{"compound": "Ba2P", "space_group": "R-3m, #166", "method": "rSCAN", "density of states within about 0.2 eV of the Fermi level [states/eV per atom]": 0.510, "mean Fermi velocity [10⁵ m/s]": 3.619}
{"compound": "HfSSe", "space_group": "R3m, #160", "system": "lattice parameters set to MoSSe values", "method": "PW91", "density of states within about 0.2 eV of the Fermi level [states/eV per atom]": 0.614, "mean Fermi velocity [10⁵ m/s]": 3.053}
{"compound": "gamma-ZrH", "space_group": "P42/mmc", "method": "PBE", "density of states within about 0.2 eV of the Fermi level [states/eV per atom]": 0.542, "mean Fermi velocity [10⁵ m/s]": 3.537}
{"compound": "corundum V2O3", "space_group": "R-3c", "system": "-1.2% uniaxial strain along [0001]", "method": "r2SCAN+rVV10", "remark": "doubtful", "density of states within about 0.2 eV of the Fermi level [states/eV per atom]": 0.610, "spin polarisation near the Fermi level [%]": 88.00}